ordered Ba$_{0.5}$Sr$_{0.5}$PbO$_3$ [P4mm, no. 99] | r2SCAN | density of electronic states g(E) within roughly 0.2 eV on either side of the Fermi level: 0.191 states/eV per atom
PtNi$_3$GeSi [P3m1, no. 156] | PBEsol | E$_{form}$: -0.46 eV per atom
NbTaCo2 [P4/mmm] | SevenNet-0 (machine-learned potential) | E$_{form}$: -0.09 eV per atom
YScO$_3$ (yttrium scandium oxide) [P6$_3$/mmc, no. 194] | GLLB-SC (remark: doubtful) | directionally averaged hole effective mass (harmonic mean): 1.710 m0